Relaxed structures from a DFT study of interstitial B at the Si core of the basal 90° Shockley partial in SiC (P63mc)

They can include metastable forms and reference structures, such as a clean host or a free molecule. Learned potentials proposed many of the starting structures, and made any amorphous part.

The defect in the dipole's cell (BC448Si448, charge +1), relaxed in r2SCAN:
897
Lattice="19.5304 -20.1947 -1.4829 17.7455 20.1947 1.5496 0 0 12.3107" pbc="T T T"
C 7.011 -2.981 -0.084
Si 5.333 -2.255 -0.1
C 19.11 -17.97 -0.016
Si 20.908 -17.346 -0.023
C 20.988 -15.452 -0.003
C 15.695 -15.422 0.001
Si 17.47 -14.8 0.003
Si 22.781 -14.828 0
C 17.502 -12.907 0.019
C 22.817 -12.922 0.024
Si 15.74 -12.273 0.021
Si 21.044 -12.288 0.023
Si 26.391 -12.317 0.045
C 10.429 -10.416 0.024
C 15.737 -10.396 0.036
C 21.052 -10.393 0.039
Si 13.964 -9.777 0.035
Si 19.273 -9.761 0.041
Si 24.62 -9.752 0.047
C 8.647 -7.954 0.003
Si 10.419 -7.357 0.036
C 31.816 -5.319 0.041
Si 6.934 -4.854 -0.033
Si 28.182 -4.582 0.047
C 33.746 -2.816 0.014
C 28.176 -2.601 0.029
Si 31.985 -2.153 0.013
C 26.4 -10.398 0.05
C 13.94 -7.9 0.051
C 19.248 -7.865 0.057
C 24.615 -7.834 0.059
C 29.974 -7.826 0.055
Si 15.694 -7.259 0.058
Si 21.019 -7.235 0.06
Si 26.4 -7.187 0.062
C 10.411 -5.509 0.06
C 15.641 -5.376 0.08
C 20.964 -5.343 0.076
C 26.385 -5.264 0.074
Si 12.136 -4.819 0.081
Si 17.387 -4.729 0.081
Si 22.731 -4.701 0.079
C 12.081 -2.935 0.127
C 17.271 -2.837 0.099
C 22.613 -2.806 0.095
Si 15.475 -2.219 0.114
Si 20.783 -2.192 0.095
Si 26.226 -2.085 0.124
C 15.247 -0.335 0.139
C 20.567 -0.308 0.102
Si 18.759 0.321 0.105
Si 24.04 0.362 0.149
Si 10.318 -2.408 0.154
Si 13.421 0.278 0.19
C 25.832 -0.234 0.294
C 9.895 -0.575 0.45
C 8.308 -0.56 1.101
Si 7.889 -2.393 1.442
C 2.933 -0.32 1.423
C 29.641 -0.198 1.405
Si 4.761 0.291 1.371
C 4.941 2.182 1.435
Si 6.78 2.766 1.44
Si 18.252 -17.332 1.524
C 23.66 -15.472 1.535
C 18.332 -15.441 1.539
Si 14.84 -14.772 1.542
Si 20.115 -14.813 1.539
Si 7.766 -7.352 1.536
C 7.779 -5.497 1.52
C 4.438 -2.878 1.451
Si 2.715 -2.215 1.458
Si 29.212 -2.055 1.538
C 34.883 -0.292 1.538
Si 36.69 0.333 1.529
Si 31.427 0.389 1.487
C 31.599 2.277 1.53
Si 33.373 2.885 1.536
Si 28.175 3.033 1.538
C 6.822 4.676 1.495
Si 10.431 10.436 1.545
C 15.8 12.309 1.535
C 21.099 12.281 1.534
Si 17.585 12.93 1.531
Si 22.871 12.885 1.534
Si 12.244 12.972 1.535
C 17.645 14.823 1.513
C 22.908 14.761 1.512
Si 14.105 15.482 1.516
Si 19.436 15.45 1.505
C 19.556 17.347 1.477
Si 17.814 17.994 1.484
C 14.86 -12.892 1.558
C 20.154 -12.914 1.559
C 25.49 -12.946 1.577
Si 13.095 -12.269 1.558
Si 18.386 -12.282 1.561
Si 23.714 -12.298 1.568
C 13.089 -10.405 1.571
C 18.389 -10.394 1.576
C 23.725 -10.392 1.582
Si 11.314 -9.806 1.566
Si 16.614 -9.764 1.578
Si 21.942 -9.759 1.582
Si 27.292 -9.752 1.593
C 11.301 -7.946 1.576
C 16.586 -7.875 1.594
C 21.925 -7.855 1.596
C 27.297 -7.823 1.598
Si 13.052 -7.297 1.591
Si 18.349 -7.244 1.598
Si 23.703 -7.218 1.6
Si 29.08 -7.175 1.593
C 13.017 -5.425 1.616
C 18.29 -5.357 1.616
C 23.659 -5.319 1.613
C 29.092 -5.237 1.586
Si 9.541 -4.918 1.6
Si 14.749 -4.752 1.623
Si 20.047 -4.718 1.617
Si 25.438 -4.664 1.616
Si 30.926 -4.662 1.576
C 19.925 -2.825 1.631
C 25.338 -2.768 1.639
C 31 -2.76 1.555
Si 18.115 -2.203 1.637
Si 23.471 -2.17 1.637
Si 34.673 -2.186 1.55
C 17.907 -0.318 1.645
Si 21.391 0.336 1.644
C 10.509 2.084 1.646
C 15.934 2.202 1.638
C 21.244 2.227 1.62
C 26.436 2.392 1.605
Si 12.302 2.769 1.642
Si 17.695 2.837 1.622
Si 22.979 2.877 1.61
C 12.237 4.672 1.6
C 17.614 4.726 1.597
C 22.921 4.758 1.589
C 28.183 4.874 1.55
Si 8.628 5.286 1.56
Si 14.02 5.331 1.596
Si 19.377 5.365 1.59
Si 24.662 5.432 1.575
Si 29.955 5.457 1.552
C 8.638 7.219 1.554
C 13.992 7.24 1.574
C 19.34 7.256 1.572
C 24.644 7.298 1.568
C 29.957 7.323 1.566
Si 12.205 7.864 1.568
Si 17.558 7.879 1.571
Si 22.869 7.893 1.568
Si 28.182 7.923 1.566
C 12.207 9.779 1.552
C 17.551 9.77 1.554
C 22.857 9.763 1.557
Si 15.776 10.407 1.551
Si 21.088 10.395 1.552
Si 26.397 10.379 1.562
C 9.556 -3.089 1.664
C 14.648 -2.86 1.652
Si 12.864 -2.26 1.676
C 23.188 -0.289 1.661
Si 16.096 0.308 1.667
C 12.573 -0.378 1.757
Si 26.623 0.547 1.818
Si 10.702 0.185 1.889
Si 7.492 0.206 2.749
C 5.621 -0.362 2.881
Si 28.802 0.564 2.858
Si 6.934 -4.854 3.045
C 7.011 -2.981 2.994
Si 5.334 -2.255 2.977
Si 2.078 0.32 2.972
C 7.686 2.104 2.969
C 2.245 2.212 2.993
Si 4.06 2.825 2.983
Si 5.933 5.331 3.036
C 20.289 14.805 3.049
Si 22.071 15.42 3.043
Si 16.78 15.464 3.05
C 16.896 17.362 3.03
C 19.107 -17.97 3.06
Si 20.906 -17.346 3.053
C 20.987 -15.452 3.074
C 15.693 -15.422 3.078
Si 17.469 -14.8 3.08
Si 22.78 -14.828 3.078
C 17.502 -12.907 3.097
C 22.817 -12.923 3.102
Si 15.741 -12.272 3.098
Si 21.044 -12.288 3.101
Si 26.39 -12.317 3.123
C 10.429 -10.416 3.102
C 15.737 -10.395 3.113
C 21.052 -10.393 3.117
C 26.4 -10.398 3.129
Si 13.964 -9.777 3.113
Si 19.272 -9.761 3.119
Si 24.619 -9.753 3.125
C 8.647 -7.954 3.081
C 13.94 -7.9 3.128
C 19.247 -7.865 3.134
C 24.613 -7.835 3.136
C 29.972 -7.823 3.134
Si 10.419 -7.357 3.114
Si 15.694 -7.258 3.136
Si 21.018 -7.236 3.137
Si 26.397 -7.188 3.138
C 10.411 -5.509 3.138
C 26.38 -5.267 3.147
C 31.809 -5.312 3.12
Si 28.174 -4.584 3.12
C 33.727 -2.806 3.093
C 28.154 -2.603 3.098
Si 31.957 -2.149 3.089
C 32.202 -0.257 3.057
Si 34.027 0.352 3.069
C 34.209 2.24 3.075
C 29.016 2.401 3.058
Si 9.544 2.691 3.138
Si 25.563 2.981 3.119
Si 30.778 2.951 3.066
C 9.529 4.626 3.117
C 14.935 4.71 3.14
C 20.273 4.737 3.132
C 25.546 4.833 3.119
C 30.816 4.82 3.087
Si 11.321 5.296 3.13
Si 16.708 5.353 3.133
Si 22.025 5.384 3.124
Si 27.304 5.469 3.095
C 11.312 7.22 3.108
C 16.672 7.251 3.113
C 21.996 7.266 3.11
C 27.296 7.326 3.104
Si 9.532 7.864 3.094
Si 14.884 7.872 3.11
Si 20.218 7.883 3.109
Si 25.52 7.914 3.105
C 9.538 9.788 3.084
C 14.882 9.772 3.093
C 20.207 9.766 3.094
C 25.511 9.772 3.101
Si 13.105 10.416 3.089
Si 18.438 10.403 3.09
Si 23.737 10.385 3.094
C 13.126 12.33 3.077
C 18.457 12.298 3.073
C 23.739 12.257 3.077
Si 14.921 12.944 3.072
Si 20.234 12.917 3.069
C 14.976 14.841 3.058
C 15.642 -5.375 3.158
C 20.961 -5.343 3.153
Si 12.137 -4.819 3.159
Si 17.388 -4.728 3.159
Si 22.728 -4.703 3.155
C 12.082 -2.934 3.205
C 17.273 -2.836 3.178
C 22.604 -2.808 3.169
Si 10.318 -2.408 3.232
Si 15.476 -2.219 3.192
Si 20.775 -2.191 3.17
Si 26.205 -2.112 3.171
C 15.249 -0.334 3.218
C 20.542 -0.307 3.174
C 25.782 -0.253 3.245
Si 18.746 0.322 3.18
Si 23.977 0.367 3.205
C 13.243 2.171 3.193
C 18.597 2.214 3.164
C 23.862 2.259 3.156
Si 15.016 2.818 3.174
Si 20.345 2.853 3.154
Si 13.422 0.278 3.268
C 9.895 -0.575 3.528
C 8.308 -0.56 4.179
Si 4.762 0.291 4.449
C 4.438 -2.878 4.529
Si 7.889 -2.393 4.519
Si 2.715 -2.215 4.535
C 2.934 -0.32 4.5
C 29.462 -0.162 4.517
C 4.941 2.182 4.512
Si 6.78 2.766 4.518
C 18.011 19.89 4.544
Si 18.252 -17.332 4.601
C 23.66 -15.472 4.613
C 18.332 -15.44 4.616
Si 14.846 -14.766 4.621
Si 20.115 -14.812 4.617
C 14.863 -12.888 4.635
C 20.154 -12.914 4.637
Si 13.096 -12.268 4.636
Si 18.387 -12.282 4.638
Si 23.714 -12.297 4.646
C 13.089 -10.405 4.648
Si 11.314 -9.806 4.644
Si 7.766 -7.352 4.614
C 7.779 -5.497 4.598
C 30.972 -2.739 4.634
Si 34.667 -2.184 4.624
Si 29.165 -2.05 4.622
C 34.875 -0.29 4.601
Si 36.686 0.334 4.599
Si 31.364 0.411 4.574
C 31.586 2.286 4.606
Si 33.369 2.886 4.612
Si 28.194 3.016 4.614
C 6.822 4.675 4.573
C 28.181 4.86 4.629
Si 8.628 5.286 4.638
Si 29.956 5.454 4.631
C 8.637 7.219 4.632
C 24.642 7.303 4.645
C 29.955 7.32 4.644
Si 12.204 7.864 4.645
Si 17.558 7.879 4.649
Si 22.867 7.895 4.647
Si 28.182 7.924 4.644
C 12.207 9.779 4.629
C 17.551 9.77 4.632
C 22.856 9.765 4.635
Si 10.43 10.437 4.623
Si 15.776 10.407 4.629
Si 21.088 10.396 4.63
Si 26.397 10.379 4.64
C 15.8 12.31 4.613
C 21.099 12.281 4.612
Si 17.585 12.931 4.609
Si 22.871 12.885 4.612
Si 12.241 12.976 4.614
C 17.645 14.824 4.591
C 22.908 14.761 4.59
Si 14.097 15.487 4.593
Si 19.436 15.45 4.583
C 19.555 17.348 4.555
Si 17.813 17.995 4.562
C 25.49 -12.946 4.655
C 18.389 -10.394 4.654
C 23.725 -10.391 4.66
Si 16.614 -9.764 4.656
Si 21.941 -9.758 4.659
Si 27.291 -9.75 4.671
C 11.301 -7.946 4.654
C 16.587 -7.875 4.672
C 21.924 -7.855 4.674
C 27.294 -7.819 4.677
Si 13.052 -7.297 4.669
Si 18.349 -7.244 4.676
Si 23.701 -7.218 4.677
Si 29.077 -7.172 4.671
C 13.017 -5.425 4.694
C 18.291 -5.356 4.694
C 23.656 -5.319 4.69
C 29.085 -5.23 4.665
Si 9.541 -4.918 4.678
Si 14.749 -4.752 4.701
Si 20.048 -4.717 4.696
Si 25.433 -4.666 4.687
Si 30.915 -4.652 4.654
C 9.556 -3.089 4.742
C 14.648 -2.86 4.73
C 19.927 -2.822 4.712
C 25.328 -2.773 4.703
Si 18.117 -2.202 4.718
Si 23.457 -2.166 4.708
C 17.909 -0.317 4.729
C 23.141 -0.286 4.721
Si 16.097 0.309 4.748
Si 21.366 0.335 4.712
Si 26.401 0.547 4.747
C 10.509 2.084 4.724
C 15.934 2.202 4.717
C 21.236 2.229 4.695
C 26.439 2.371 4.661
Si 12.302 2.769 4.72
Si 17.694 2.837 4.702
Si 22.969 2.884 4.685
C 12.237 4.672 4.678
C 17.613 4.726 4.677
C 22.918 4.762 4.665
Si 14.02 5.331 4.674
Si 19.376 5.365 4.67
Si 24.657 5.44 4.65
C 13.992 7.24 4.652
C 19.34 7.256 4.651
Si 12.864 -2.26 4.753
C 12.574 -0.378 4.835
Si 10.703 0.185 4.967
Si 7.492 0.206 5.827
C 5.621 -0.362 5.958
Si 2.077 0.32 6.047
C 7.686 2.104 6.047
C 19.108 -17.97 6.136
Si 20.907 -17.346 6.13
Si 6.934 -4.854 6.122
C 7.011 -2.981 6.071
Si 5.334 -2.255 6.055
C 32.211 -0.254 6.109
Si 34.031 0.354 6.131
Si 28.868 0.596 6.132
C 2.245 2.212 6.069
C 34.208 2.242 6.15
C 29.048 2.433 6.15
Si 4.059 2.825 6.06
Si 5.933 5.331 6.113
Si 14.92 12.945 6.149
Si 20.235 12.917 6.147
C 14.974 14.844 6.133
C 20.29 14.805 6.126
Si 22.071 15.42 6.121
Si 16.779 15.465 6.126
C 16.892 17.364 6.105
C 20.988 -15.452 6.152
C 15.698 -15.419 6.158
Si 17.472 -14.798 6.159
Si 22.78 -14.828 6.156
C 17.504 -12.906 6.175
C 22.817 -12.922 6.18
Si 15.742 -12.272 6.177
Si 21.044 -12.287 6.179
Si 26.39 -12.317 6.201
C 10.429 -10.417 6.18
C 15.737 -10.394 6.191
C 21.053 -10.392 6.195
C 26.399 -10.397 6.206
Si 13.964 -9.777 6.191
Si 19.273 -9.761 6.196
Si 24.619 -9.751 6.202
C 8.647 -7.954 6.159
C 13.94 -7.9 6.206
C 19.249 -7.864 6.212
C 24.614 -7.832 6.214
C 29.972 -7.823 6.21
Si 10.419 -7.357 6.192
Si 15.695 -7.258 6.214
Si 21.02 -7.234 6.215
Si 26.397 -7.182 6.217
C 10.411 -5.509 6.215
C 15.642 -5.375 6.235
C 20.965 -5.341 6.231
C 26.377 -5.253 6.226
C 31.808 -5.31 6.192
Si 12.136 -4.819 6.237
Si 17.388 -4.728 6.237
Si 22.731 -4.698 6.234
Si 28.172 -4.576 6.204
C 33.727 -2.806 6.166
C 28.151 -2.583 6.19
Si 26.19 -2.103 6.232
Si 31.958 -2.145 6.162
C 25.653 -0.275 6.174
C 18.6 2.214 6.245
C 23.858 2.264 6.223
Si 9.544 2.691 6.215
Si 20.349 2.851 6.235
Si 25.556 2.997 6.196
Si 30.799 2.968 6.154
C 9.529 4.626 6.194
C 14.935 4.71 6.219
C 20.275 4.736 6.213
C 25.547 4.84 6.183
C 30.826 4.831 6.169
Si 11.32 5.296 6.207
Si 16.708 5.353 6.212
Si 22.028 5.381 6.206
Si 27.309 5.468 6.174
C 11.311 7.22 6.186
C 16.671 7.251 6.191
C 21.997 7.264 6.189
C 27.298 7.324 6.181
Si 9.531 7.864 6.172
Si 14.884 7.873 6.188
Si 20.219 7.882 6.188
Si 25.521 7.91 6.185
C 9.537 9.789 6.161
C 14.882 9.773 6.171
C 20.208 9.765 6.172
C 25.512 9.769 6.18
Si 13.105 10.417 6.166
Si 18.438 10.402 6.168
Si 23.738 10.384 6.172
C 13.126 12.331 6.153
C 18.458 12.298 6.15
C 23.739 12.256 6.155
C 12.081 -2.934 6.283
C 17.273 -2.836 6.257
C 22.614 -2.802 6.254
Si 10.318 -2.408 6.309
Si 15.476 -2.219 6.271
Si 20.78 -2.189 6.253
C 15.249 -0.334 6.297
C 20.558 -0.305 6.266
Si 13.422 0.278 6.347
Si 18.753 0.322 6.266
Si 23.936 0.372 6.259
C 13.243 2.17 6.271
Si 15.016 2.818 6.252
C 9.895 -0.575 6.606
Si 26.803 0.622 7.215
C 8.308 -0.56 7.257
Si 4.761 0.291 7.526
C 4.437 -2.878 7.606
Si 7.889 -2.393 7.597
Si 2.715 -2.215 7.612
C 2.933 -0.32 7.576
C 29.67 -0.174 7.646
C 4.941 2.182 7.59
Si 6.78 2.766 7.595
C 19.555 17.348 7.631
Si 17.812 17.995 7.637
C 18.009 19.891 7.616
Si 18.258 -17.33 7.68
C 23.66 -15.472 7.69
C 18.336 -15.439 7.694
Si 14.844 -14.772 7.7
Si 20.117 -14.811 7.695
C 14.861 -12.891 7.713
C 20.155 -12.913 7.714
C 25.49 -12.946 7.733
Si 13.096 -12.267 7.715
Si 18.387 -12.281 7.716
Si 23.714 -12.297 7.723
C 13.089 -10.404 7.726
C 18.39 -10.393 7.732
C 23.726 -10.39 7.738
Si 11.314 -9.806 7.722
Si 16.615 -9.763 7.734
Si 21.943 -9.756 7.737
Si 27.292 -9.75 7.748
C 11.301 -7.946 7.731
C 16.587 -7.875 7.75
Si 7.766 -7.352 7.692
Si 13.052 -7.297 7.747
Si 29.08 -7.174 7.747
C 7.779 -5.497 7.676
C 29.091 -5.232 7.74
Si 30.927 -4.659 7.732
C 30.999 -2.756 7.713
Si 34.672 -2.185 7.699
Si 29.217 -2.039 7.705
C 34.881 -0.29 7.67
Si 36.689 0.334 7.672
Si 31.45 0.397 7.671
C 31.604 2.285 7.692
C 26.465 2.387 7.687
Si 33.378 2.89 7.696
Si 28.203 3.039 7.7
C 6.822 4.676 7.65
C 22.926 4.754 7.747
C 28.191 4.876 7.713
Si 8.628 5.286 7.715
Si 19.377 5.364 7.748
Si 24.669 5.42 7.739
Si 29.962 5.461 7.712
C 8.637 7.219 7.71
C 13.992 7.24 7.73
C 19.34 7.256 7.729
C 24.648 7.29 7.726
C 29.959 7.324 7.723
Si 12.204 7.864 7.723
Si 17.558 7.879 7.727
Si 22.871 7.89 7.726
Si 28.183 7.922 7.723
C 12.206 9.779 7.706
C 17.551 9.77 7.71
C 22.858 9.761 7.713
Si 10.43 10.438 7.7
Si 15.777 10.407 7.706
Si 21.09 10.394 7.708
Si 26.398 10.379 7.718
C 15.8 12.31 7.689
C 21.1 12.28 7.689
Si 17.585 12.931 7.686
Si 22.872 12.885 7.69
Si 12.241 12.977 7.688
C 17.644 14.824 7.667
C 22.908 14.761 7.668
Si 14.098 15.488 7.669
Si 19.436 15.45 7.66
C 21.928 -7.85 7.752
C 27.295 -7.817 7.753
Si 18.35 -7.244 7.754
Si 23.706 -7.212 7.755
C 13.017 -5.425 7.772
C 18.292 -5.356 7.772
C 23.664 -5.308 7.77
Si 9.541 -4.918 7.756
Si 14.749 -4.752 7.779
Si 20.049 -4.716 7.774
Si 25.441 -4.648 7.772
C 9.556 -3.089 7.82
C 14.648 -2.86 7.808
C 19.929 -2.823 7.791
C 25.349 -2.727 7.8
Si 12.864 -2.26 7.831
Si 18.118 -2.203 7.796
Si 23.472 -2.159 7.795
C 17.912 -0.318 7.809
C 23.206 -0.283 7.827
Si 16.098 0.308 7.826
Si 21.398 0.336 7.81
C 10.509 2.084 7.801
C 15.935 2.202 7.795
C 21.249 2.226 7.777
Si 12.302 2.769 7.798
Si 17.696 2.837 7.781
Si 22.985 2.874 7.77
C 12.236 4.672 7.755
C 17.614 4.725 7.755
Si 14.019 5.331 7.752
C 12.573 -0.378 7.913
Si 10.702 0.185 8.044
Si 7.492 0.206 8.904
C 5.619 -0.361 9.036
B 27.123 0.005 8.989
C 7.011 -2.981 9.149
Si 5.333 -2.255 9.132
Si 2.077 0.32 9.125
C 7.686 2.104 9.124
C 2.245 2.212 9.147
Si 4.06 2.825 9.137
C 19.113 -17.97 9.216
Si 20.909 -17.345 9.209
C 20.989 -15.451 9.23
C 15.699 -15.42 9.235
Si 17.473 -14.798 9.236
Si 22.781 -14.828 9.233
C 8.647 -7.954 9.236
Si 6.934 -4.854 9.2
C 33.743 -2.814 9.245
Si 31.983 -2.149 9.243
C 32.277 -0.261 9.205
Si 34.064 0.35 9.218
Si 28.97 0.53 9.223
C 34.22 2.242 9.231
C 29.02 2.392 9.239
Si 30.788 2.951 9.237
C 30.82 4.82 9.248
Si 5.933 5.331 9.191
Si 9.531 7.864 9.249
C 9.537 9.789 9.239
C 14.882 9.773 9.248
C 20.209 9.764 9.249
Si 13.105 10.417 9.243
Si 18.439 10.402 9.245
Si 23.738 10.383 9.249
C 13.126 12.33 9.228
C 18.458 12.298 9.227
C 23.739 12.255 9.233
Si 14.921 12.944 9.225
Si 20.235 12.916 9.224
C 14.975 14.842 9.209
C 20.289 14.805 9.203
Si 22.071 15.42 9.198
Si 16.78 15.464 9.203
C 16.895 17.363 9.181
C 17.504 -12.906 9.252
C 22.817 -12.922 9.257
Si 15.741 -12.273 9.255
Si 21.045 -12.287 9.257
Si 26.39 -12.317 9.278
C 10.429 -10.417 9.257
C 15.737 -10.395 9.269
C 21.053 -10.391 9.272
C 26.4 -10.397 9.283
Si 13.964 -9.777 9.268
Si 19.273 -9.76 9.274
Si 24.62 -9.751 9.28
C 13.94 -7.9 9.284
C 19.249 -7.864 9.29
C 24.616 -7.83 9.292
C 29.973 -7.824 9.287
Si 10.419 -7.357 9.269
Si 15.695 -7.258 9.291
Si 21.02 -7.234 9.293
Si 26.399 -7.182 9.294
C 10.41 -5.509 9.293
C 15.642 -5.375 9.313
C 20.966 -5.341 9.309
C 26.384 -5.251 9.306
C 31.815 -5.318 9.27
Si 12.136 -4.819 9.314
Si 17.388 -4.729 9.315
Si 22.733 -4.697 9.314
Si 28.189 -4.588 9.283
C 17.272 -2.837 9.334
C 22.618 -2.802 9.333
C 28.191 -2.597 9.273
Si 15.476 -2.22 9.348
Si 20.785 -2.191 9.331
C 20.568 -0.308 9.345
Si 18.76 0.322 9.344
C 13.243 2.17 9.348
C 18.604 2.214 9.322
C 23.886 2.244 9.304
Si 9.544 2.691 9.293
Si 15.016 2.818 9.329
Si 20.355 2.85 9.313
Si 25.602 2.913 9.282
C 9.528 4.626 9.272
C 14.935 4.71 9.296
C 20.277 4.734 9.289
C 25.565 4.79 9.265
Si 11.32 5.296 9.285
Si 16.708 5.353 9.289
Si 22.031 5.377 9.283
Si 27.308 5.464 9.256
C 11.311 7.221 9.264
C 16.671 7.251 9.269
C 21.997 7.261 9.266
C 27.297 7.322 9.26
Si 14.884 7.873 9.266
Si 20.22 7.881 9.265
Si 25.523 7.91 9.262
C 25.512 9.769 9.257
C 12.081 -2.935 9.36
Si 10.318 -2.408 9.387
Si 26.237 -2.146 9.36
C 15.249 -0.335 9.374
Si 13.422 0.278 9.424
Si 24.059 0.362 9.365
C 9.894 -0.575 9.683
C 25.834 -0.257 9.652
C 8.307 -0.56 10.334
Si 4.76 0.291 10.604
C 4.437 -2.877 10.684
Si 7.889 -2.393 10.675
Si 2.714 -2.215 10.691
C 2.931 -0.319 10.655
C 29.74 -0.204 10.715
C 4.94 2.182 10.668
Si 6.78 2.766 10.673
C 6.822 4.676 10.728
C 17.645 14.823 10.745
C 22.908 14.761 10.745
Si 19.436 15.45 10.738
Si 14.104 15.483 10.747
C 19.555 17.348 10.709
Si 17.814 17.994 10.715
C 18.009 19.891 10.693
Si 18.258 -17.331 10.758
C 23.66 -15.472 10.768
C 18.335 -15.44 10.772
Si 14.843 -14.771 10.776
Si 20.117 -14.812 10.773
C 14.861 -12.891 10.791
C 20.154 -12.913 10.792
C 25.49 -12.946 10.81
Si 13.096 -12.268 10.791
Si 18.387 -12.282 10.794
Si 23.715 -12.297 10.801
C 13.089 -10.404 10.803
C 18.389 -10.394 10.809
C 23.726 -10.39 10.815
Si 11.314 -9.806 10.799
Si 16.614 -9.764 10.811
Si 21.942 -9.758 10.815
Si 27.292 -9.751 10.826
C 11.301 -7.946 10.809
C 16.587 -7.875 10.828
C 21.926 -7.853 10.83
C 27.297 -7.819 10.83
Si 7.766 -7.352 10.769
Si 13.052 -7.297 10.824
Si 18.35 -7.244 10.831
Si 23.704 -7.217 10.833
Si 29.081 -7.176 10.827
C 7.778 -5.497 10.753
C 13.016 -5.425 10.849
C 18.291 -5.357 10.849
C 23.662 -5.316 10.848
C 29.097 -5.237 10.821
Si 9.541 -4.918 10.833
Si 30.935 -4.666 10.811
C 31.018 -2.767 10.792
Si 34.679 -2.187 10.78
Si 29.243 -2.053 10.794
C 34.897 -0.292 10.76
Si 36.696 0.333 10.756
Si 31.488 0.387 10.752
C 31.609 2.28 10.77
Si 22.995 2.868 10.845
Si 33.381 2.889 10.772
Si 28.179 3.024 10.79
C 12.236 4.672 10.833
C 17.614 4.725 10.831
C 22.928 4.75 10.82
C 28.186 4.868 10.788
Si 8.628 5.286 10.793
Si 14.019 5.332 10.829
Si 19.378 5.364 10.824
Si 24.673 5.414 10.804
Si 29.956 5.456 10.789
C 8.637 7.219 10.787
C 13.992 7.24 10.807
C 19.34 7.255 10.806
C 24.648 7.286 10.798
C 29.957 7.322 10.8
Si 12.204 7.864 10.8
Si 17.558 7.879 10.804
Si 22.872 7.888 10.801
Si 28.182 7.923 10.8
C 12.207 9.779 10.784
C 17.551 9.77 10.787
C 22.858 9.76 10.79
Si 10.43 10.437 10.777
Si 15.777 10.407 10.784
Si 21.09 10.394 10.785
Si 26.397 10.379 10.795
C 15.8 12.309 10.767
C 21.1 12.28 10.767
Si 17.585 12.93 10.763
Si 22.871 12.885 10.767
Si 12.244 12.973 10.766
Si 14.749 -4.753 10.856
Si 20.048 -4.718 10.851
Si 25.441 -4.664 10.86
C 9.556 -3.089 10.897
C 14.647 -2.86 10.885
C 19.928 -2.825 10.867
C 25.349 -2.764 10.894
Si 12.863 -2.26 10.908
Si 18.118 -2.204 10.872
Si 23.479 -2.163 10.875
C 17.912 -0.318 10.883
C 23.228 -0.284 10.899
Si 16.098 0.308 10.902
Si 21.417 0.334 10.88
C 10.509 2.084 10.879
C 15.936 2.201 10.872
C 21.256 2.224 10.851
C 26.451 2.364 10.852
Si 12.301 2.769 10.875
Si 17.697 2.837 10.857
C 12.573 -0.378 10.99
Si 10.702 0.185 11.122
Si 26.66 0.529 11.162
Si 7.492 0.206 11.982
C 5.619 -0.361 12.113
Si 28.873 0.549 12.149
Si 2.077 0.32 12.206
C 7.686 2.104 12.202
C 2.245 2.212 12.226
Si 4.06 2.825 12.216
C 32.283 -0.267 12.293
Si 34.066 0.349 12.303
C 34.22 2.241 12.309
C 29.027 2.402 12.31
Si 30.785 2.952 12.31
C 9.529 4.626 12.35
C 30.821 4.822 12.323
Si 5.933 5.331 12.269
Si 27.304 5.47 12.329
C 11.311 7.221 12.341
C 16.671 7.251 12.346
C 21.998 7.262 12.342
C 27.297 7.326 12.336
Si 9.532 7.864 12.327
Si 14.884 7.872 12.343
Si 20.22 7.882 12.341
Si 25.521 7.909 12.337
C 9.538 9.789 12.316
C 14.883 9.772 12.326
C 20.208 9.764 12.327
C 25.511 9.768 12.333
Si 13.106 10.416 12.321
Si 18.438 10.402 12.323
Si 23.738 10.383 12.327
C 13.127 12.329 12.308
C 18.457 12.298 12.305
C 23.739 12.256 12.31
Si 14.921 12.943 12.304
Si 20.234 12.916 12.302
C 14.977 14.839 12.288
C 20.289 14.805 12.281
Si 22.07 15.42 12.276
Si 16.782 15.463 12.282
C 16.9 17.361 12.261
C 13.243 2.17 12.425
C 18.604 2.214 12.397
C 23.871 2.254 12.393
Si 9.544 2.691 12.37
Si 15.015 2.818 12.406
Si 20.355 2.85 12.386
Si 25.572 2.969 12.375
C 14.934 4.71 12.373
C 20.277 4.735 12.365
C 25.551 4.826 12.351
Si 11.32 5.296 12.362
Si 16.707 5.353 12.366
Si 22.032 5.378 12.356
C 18.01 19.891 13.778
